DFT results

monoclinic AgBiSeS in P2/m
functional: PBEsol
excess enthalpy over a mechanical mixture of R-3m AgBiSe2 and R-3m AgBiS2: 10.27 meV per atom

rhombohedral Ag4Bi4Se7S in R3m
functional: r²SCAN+D4
excess enthalpy over a mechanical mixture of R-3m AgBiSe2 and R-3m AgBiS2: 2.408 meV per atom